Crystal; Space group; System; Functional; Remark; Radial force constant of the shortest N–B pair [eV/Å²]; Radial force constant k_r between N and each of its 2 nearest As neighbours [eV/Å²]
cubic BAs; No. 216; N at an interstitial site, defect charge of +1; DFT-r2SCAN; rough, as an atom is too loosely held to be harmonic; 34.9; 11.2